Simulation summary

- strontium dysprosium gold selenide SrDyAuSe<sub>3</sub> (No. 62): HSE06 (remark: 4f levels left out) calculated E<sub>g</sub> (direct) 1.99 eV
- lithium yttrium aluminum sulfide LiY<sub>6</sub>Al<sub>3</sub>S<sub>14</sub> (No. 143): r2SCAN+rVV10 calculated E<sub>g</sub> (direct) 3.20 eV
- BeSi<sub>3</sub>B<sub>21</sub>P<sub>3</sub> (No. 6): HSE06 calculated E<sub>g</sub> (direct) 2.35 eV
- calcium iron nickel hydride Ca<sub>2</sub>FeNiH<sub>6</sub> (No. 225): HSE06 calculated E<sub>g</sub> (direct) 1.58 eV
- Be<sub>2</sub>Ga<sub>3</sub>BO<sub>8</sub> (No. 146): HSE06 calculated E<sub>g</sub> (direct) 5.57 eV
- RbSnGeSbTe (No. 77): HSE06 calculated E<sub>g</sub> (direct) 0.78 eV, volumetric mass density 4.84 g/cc, signed distance to the hull of all other phases (positive above) 144 meV/atom
- Pb2AlTaO6 (Fm-3m): HSE06 calculated E<sub>g</sub> (direct) 3.76 eV
- CaZrGeO5 (C2/c): HSE06+D3 calculated E<sub>g</sub> (direct) 5.77 eV, calculated electronic band gap E<sub>g</sub> with SOC included 5.77 eV, volumetric mass density 4.52 g/cc, signed distance to the hull of all other phases (positive above) 30 meV/atom
- LiBC (No. 194): r2SCAN+rVV10 calculated E<sub>g</sub> (direct) 1.60 eV
- ordered Mg<sub>0.2</sub>Hg<sub>0.8</sub>S (No. 119): HSE06 calculated E<sub>g</sub> (direct) 0.96 eV, calculated electronic band gap E<sub>g</sub> with SOC included 0.93 eV
- Ag<sub>2</sub>BeGeS<sub>4</sub> (No. 82): HSE06 calculated E<sub>g</sub> (direct) 2.70 eV, volumetric mass density 4.45 g/cc, signed distance to the hull of all other phases (positive above) -2 meV/atom
- lithium bismuth selenide LiBiSe<sub>2</sub> (No. 141): HSE06 calculated E<sub>g</sub> (direct) 0.99 eV
- silver vanadium telluride Ag<sub>2</sub>V<sub>2</sub>Te<sub>3</sub> (No. 194): HSE06 calculated E<sub>g</sub> (direct) 1.95 eV
- Co3HoO6 (#12): HSE06 (remark: 4f levels left out) calculated E<sub>g</sub> (direct) 4.24 eV
- alpha-HgS: HSE06 calculated E<sub>g</sub> (direct) 2.26 eV; vs measured: band gap 2.03 eV (α, direct)
- CsRbLuGaO<sub>4</sub> (No. 82): r2SCANh calculated E<sub>g</sub> (direct) 4.64 eV, volumetric mass density 5.65 g/cc, signed distance to the hull of all other phases (positive above) 55 meV/atom
- BaSnSeS2 (Pnma): HSE06+D3 calculated E<sub>g</sub> (direct) 1.52 eV, calculated electronic band gap E<sub>g</sub> with SOC included 1.05 eV, volumetric mass density 5.42 g/cc, signed distance to the hull of all other phases (positive above) 5 meV/atom
- plutonium tungsten oxide PuWO<sub>6</sub> (No. 148): r2SCAN+U calculated E<sub>g</sub> (direct) 0.80 eV
- Li<sub>3</sub>TaSb<sub>8</sub>O<sub>16</sub> (No. 21): HSE06 calculated E<sub>g</sub> (direct) 3.11 eV
- Fe<sub>2</sub>GeS<sub>4</sub> (No. 111): HSE06 calculated E<sub>g</sub> (direct) 2.06 eV; vs measured: Fe2GeS4 (Pnma): band gap 1.36 eV (direct)
- Lu4HfGe2O12 (P-1): HSE06 calculated E<sub>g</sub> (direct) 4.89 eV, calculated electronic band gap E<sub>g</sub> with SOC included 4.84 eV, volumetric mass density 8.81 g/cc, signed distance to the hull of all other phases (positive above) 102 meV/atom
- Tl<sub>5</sub>SrTiTaSe<sub>8</sub> (No. 3): HSE06 calculated E<sub>g</sub> (direct) 2.50 eV, calculated electronic band gap E<sub>g</sub> with SOC included 2.30 eV
- Zr<sub>5</sub>Pt<sub>2</sub>Au<sub>3</sub>In<sub>3</sub>Sn<sub>2</sub> (No. 44): HSEsol calculated E<sub>g</sub> (direct) 0.90 eV, calculated electronic band gap E<sub>g</sub> with SOC included 0.77 eV, volumetric mass density 10.38 g/cc, signed distance to the hull of all other phases (positive above) 15 meV/atom
- Cs<sub>2</sub>TlCuVTe<sub>4</sub> (No. 19): HSE06 calculated E<sub>g</sub> (direct) 1.41 eV, calculated electronic band gap E<sub>g</sub> with SOC included 1.33 eV
- NbO<sub>2</sub>Br (No. 62): HSE06 calculated E<sub>g</sub> (direct) 2.83 eV, calculated electronic band gap E<sub>g</sub> with SOC included 2.70 eV
- titanium tungsten oxide Ti<sub>4</sub>WO<sub>11</sub> (No. 25): HSE06 calculated E<sub>g</sub> (direct) 0.88 eV, volumetric mass density 4.74 g/cc, signed distance to the hull of all other phases (positive above) 64 meV/atom
- Al<sub>2</sub>GeS (No. 122): HSE06 calculated E<sub>g</sub> (direct) 2.13 eV, volumetric mass density 3.00 g/cc, signed distance to the hull of all other phases (positive above) 47 meV/atom
- Zn2In2RhVO9 (C2221): HSE06 calculated E<sub>g</sub> (direct) 2.67 eV, volumetric mass density 6.42 g/cc, signed distance to the hull of all other phases (positive above) 37 meV/atom
- AlGe2Si2As (Imm2): r2SCAN+rVV10 calculated E<sub>g</sub> (direct) 0.89 eV
- NaLiV2Mo2O12 (P-1): HSE06 calculated E<sub>g</sub> (direct) 4.34 eV
- lithium yttrium tungsten oxide Li<sub>3</sub>Y<sub>3</sub>W<sub>2</sub>O<sub>12</sub> (No. 230): HSE06 calculated E<sub>g</sub> (direct) 4.98 eV, calculated electronic band gap E<sub>g</sub> with SOC included 4.91 eV, volumetric mass density 6.23 g/cc, signed distance to the hull of all other phases (positive above) 13 meV/atom
- ordered Cs<sub>0.5</sub>Rb<sub>0.5</sub>LaSiO<sub>4</sub> (No. 4): HSE06 calculated E<sub>g</sub> (direct) 6.44 eV, calculated electronic band gap E<sub>g</sub> with SOC included 6.44 eV